[HSE06 on r²SCAN geometries] amorphous In-Ga mixed oxide with a molar In-to-Ga ratio of 2:1, In atom (bonded to 6 O; 3.79 Å from the defect) at interstitial H (charge -1; as a hydroxyl; nearest metals In at 2.5 Å, Ga at 2.7 Å, In at 2.8 Å, In at 2.8 Å and Ga at 2.9 Å) (remark: such values missed their lab check, which had only other elements; a learned potential made the glass; it may ionize in a larger cell; metals trap two of the electrons, and in HSE06 such forms are almost never as stable as charge +1; includes a lasting rearrangement of the glass): ¹¹⁵In NMR quadrupolar coupling parameter C_Q = 178 MHz
[PBEsol + Boltzmann transport] ScPtGa in Pnma (remark: the same calculation in r2SCAN missed its lab check): a-axis phonon-limited resistivity at 295 K = 23.1 μΩ-cm, ρ_ph along the b axis at 295 K = 27.0 μΩ-cm, electrical resistivity due to phonon scattering at 295 K, current along c = 43.1 μΩ-cm, direction-averaged phonon-limited resistivity at 295 K = 29.0 μΩ-cm
[HISS + one-dimensional multiphonon theory with HSE06 coupling] β-gallium(III) oxide, V_O–Ca_Ga pair, Ga site with 6 O neighbours at a mean 2.00 Å and O site with 3 Ga neighbours at a mean 1.87 Å, magnetic moment 1 μ_B at q = 0 and 0 μ_B at q = -1, metastable configuration at q = 0 (remark: one charge is never the lowest (negative U); such values missed their lab check badly, and real capture can be far faster): electron trapping cross-section at room temperature, direct multiphonon mechanism, trap charge 0 before capture = 7.9e-15 cm²
[r²SCAN with half a core hole] amorphous In-Ga-Zn oxide (In:Ga:Zn = 3:2:1), O atom (neighbours Ga at 1.81 Å (which has 4 O), Zn at 1.94 Å (3 O), In at 2.09 Å (5 O); 2.86 Å from the defect) at an O vacancy (charge 0; the missing O was bonded to 1 Ga and 3 Zn; nearest metals Zn at 1.6 Å, Ga at 1.7 Å, Zn at 2.3 Å, Zn at 2.5 Å and In at 3.2 Å), 1 eV broadening, energy scale calibrated to ZnO's measured peak (remark: not checked against measurements; a learned potential made the glass): absolute height of the 1st of 3 peaks in the oxygen K-edge absorption spectrum = 0.98 Mb, σ_peak (O K-edge, 2nd of 3 peaks) = 1.11 Mb, oxygen K-edge X-ray absorption cross section at peak 3 of 3 = 0.51 Mb
[r²SCAN+rVV10] surface of amorphous Al2O3, initially clean, with HCl adsorbed at an areal density of 5.4 nm⁻², surface area of 1.11 nm² per cell (remark: a rebuilt layer, which a real surface needn't reach; from a provisional projection; one patch of a glass that a learned potential made): mean Al–O back-bond ICOHP on the unmodified surface (bonds that stay intact, surface Al later lifted and bonded to 2 added Cl) = -6.00 eV
[HSE06 on r²SCAN geometries] cubic germanium (Ge) in Fd-3m, #227, Ni_Ge at the perfect screw dislocation, Burgers vector 1/2⟨110⟩, line along ⟨110⟩, core structure: glide set, reconstructed with a double period, one defect per 16.1 Å of line (remark: the same calculation in r2SCAN missed its lab check in Si; an electronic state is unsure): E_b to the dislocation (E_b > 0 attractive), E_F − E_VBM = 0.17 eV = 1.22 eV, E_b to the dislocation (E_b > 0 attractive), E_F − E_VBM = 0.42 eV = 1.07 eV
[ωB97M-V/SMD//B3LYP-D4] aqueous-phase rupture of the Si–O linkage by H2O, facilitated by H3PO4, in gallium silicate modeled as the cluster SiF3-OGa(OH)2(H2O), associative pathway, 3 additional explicit waters, etchant concentration 1 mol/L (remark: this method missed its lab check; includes the metal's uptake of water; the metal may hold too few waters; forms with a further bridge, which can be much lower, were left out): electronic energy of the pre-reaction complex with respect to the separated reactants = -103.0 kJ mol⁻¹, electronic energy of TS1 (Si–O bond formation) relative to the isolated reactants = -73.2 kJ mol⁻¹, electronic energy ΔE of the first intermediate (an adduct) with the separated reactants as zero = -94.0 kJ mol⁻¹, ΔE(TS2, 2 H transfers) relative to separated reactants = -68.8 kJ mol⁻¹, electronic energy of the second reaction intermediate (adduct) measured from the reactants at infinite separation = -92.1 kJ mol⁻¹, electronic energy of the exit-channel complex relative to the separated-reactant asymptote = -123.3 kJ mol⁻¹
[r²SCAN] amorphous Ga-Zn mixed oxide with a molar Ga-to-Zn ratio of 1:1, Zn atom (bonded to 4 O; 2.44 Å from the defect) at interstitial H (charge +1; as a hydroxyl; nearest metals Zn at 2.4 Å, Zn at 2.4 Å, Zn at 2.4 Å, Zn at 2.7 Å and Ga at 2.7 Å) (remark: such values missed their lab check; a learned potential made the glass): ⁶⁷Zn quadrupolar coupling constant C_Q = 23.8 MHz, η (EFG) = 0.34
[HSE06 on r²SCAN geometries] amorphous mixed oxide of indium, gallium and zinc in the atomic proportions 5:1:3, In atom (bonded to 6 O; 2.50 Å from the defect) at interstitial H (charge +1; as a hydroxyl; nearest metals Zn at 2.4 Å, Ga at 2.4 Å, In at 2.4 Å, In at 2.5 Å and Zn at 2.6 Å) (remark: such values missed their lab check, which had only other elements; a learned potential made the glass): ¹¹⁵In NMR quadrupolar coupling parameter C_Q = 140 MHz
[HSE] A-lanthana, point defect C_O, total magnetization (μB): 1 for q = +3, 2 for q = +2, metastable minimum for q = +3 (remark: one charge is never the lowest (negative U)): mass-weighted atomic displacement between the relaxed +3 and +2 charge states = 3.25 amu^½ Å, peak atomic displacement for the +3/+2 charge-state pair = 0.14 Å
[r²SCAN] amorphous In-Zn oxide (In:Zn = 1:5), O atom (bonded to 2 In and 2 Zn; 3.14 Å from the defect) at an O vacancy (charge 0; the missing O was bonded to 2 In and 2 Zn; nearest metals In at 1.5 Å, Zn at 2.0 Å, In at 2.5 Å, Zn at 2.5 Å and Zn at 3.3 Å) (remark: not checked against measurements; a learned potential made the glass; includes a lasting rearrangement of the glass; with the core hole its sign may differ): O 1s XPS binding energy shift (initial-state approximation) referenced to the mean of all O sites in the defect-free film = 0.52 eV, initial-state chemical shift of the O 1s XPS binding energy from the same atom's defect-free value = 0.00 eV
[r²SCAN on r²SCAN+rVV10 geometries] amorphous phase of Al3O3N, reaction Al-N + NH3 → Al-NH2 + H-N of one molecule with one Al-N bond, attack at Al with 1 O and 3 N nearest neighbors, breaking a typical 1.91 Å bond to N, which has 4 Al neighbors and bond angles of 87°, 113° and 114° with that bond (remark: barely checked against measurements; a learned potential made the glass; other bonds change too; probably about 0.2 eV too low, to judge by coupled cluster on molecules; the search is unsure in glasses with a metal; the attacked bond doesn't fully break): ΔE‡ (relative to the separated gas molecule and glass) = 3.66 eV